Simulation summary

crystal; symmetry; case; functional; remark; result
L12 MgAg3; Pm-3m; -; HSE06 hybrid DFT; not checked against measurements; resistivity–mean free path product, constant-λ approximation 8.66 ×10⁻¹⁶ Ω m²
Zr2TlC (zirconium thallium carbide); P63/mmc; r2SCAN-relaxed structure; LAK; -; "resistivity–mean free path product for transport along a, constant-λ approximation 16.1 ×10⁻¹⁶ Ω m²; (ρ₀λ)_c, constant mean free path 76.1 ×10⁻¹⁶ Ω m²; product of bulk resistivity and electron mean free path ρ_0λ (constant λ, conductivity averaged over directions) 21.8 ×10⁻¹⁶ Ω m²"
ThCr2Si2-type BaRu2As2; -; r2SCAN-relaxed structure; r²SCAN with spin–orbit coupling; -; "resistivity–mean free path product for transport along a, constant-λ approximation 22.9 ×10⁻¹⁶ Ω m²; (ρ₀λ)_c, constant mean free path 40.1 ×10⁻¹⁶ Ω m²; product of bulk resistivity and electron mean free path ρ_0λ (constant λ, conductivity averaged over directions) 26.8 ×10⁻¹⁶ Ω m²"
CsCl-type RuGa; -; r2SCAN-relaxed structure; r2SCAN meta-GGA; -; resistivity–mean free path product, constant-λ approximation 5.83 ×10⁻¹⁶ Ω m²
B1 Cu1 Ir1; Fdd2; r2SCAN-optimized geometry with lattice parameters c < a < b; LAK; -; "resistivity–mean free path product for transport along a, constant-λ approximation 51.0 ×10⁻¹⁶ Ω m²; ρλ along the b axis at constant λ 41.8 ×10⁻¹⁶ Ω m²; (ρ₀λ)_c, constant mean free path 33.7 ×10⁻¹⁶ Ω m²; product of bulk resistivity and electron mean free path ρ_0λ (constant λ, conductivity averaged over directions) 41.0 ×10⁻¹⁶ Ω m²"
1T-Nb2CS2; -; r2SCAN-relaxed structure; r2SCAN meta-GGA; without dispersion, so weakly bound layers or chains may lie too far apart; "resistivity–mean free path product for transport along a, constant-λ approximation 13.6 ×10⁻¹⁶ Ω m²; (ρ₀λ)_c, constant mean free path 313 ×10⁻¹⁶ Ω m²; product of bulk resistivity and electron mean free path ρ_0λ (constant λ, conductivity averaged over directions) 19.9 ×10⁻¹⁶ Ω m²"
CuAuSn; I4/mmm; -; r2SCAN meta-GGA; not checked against measurements; "resistivity–mean free path product for transport along a, constant-λ approximation 9.39 ×10⁻¹⁶ Ω m²; (ρ₀λ)_c, constant mean free path 15.9 ×10⁻¹⁶ Ω m²; direction-averaged ρ₀λ product (constant mean free path approximation) 10.9 ×10⁻¹⁶ Ω m²"
Mg3Au; P63cm; r2SCAN structure; r2SCAN meta-GGA; -; "resistivity–mean free path product for transport along a, constant-λ approximation 14.9 ×10⁻¹⁶ Ω m²; (ρ₀λ)_c, constant mean free path 20.1 ×10⁻¹⁶ Ω m²; product of bulk resistivity and electron mean free path ρ_0λ (constant λ, conductivity averaged over directions) 16.3 ×10⁻¹⁶ Ω m²"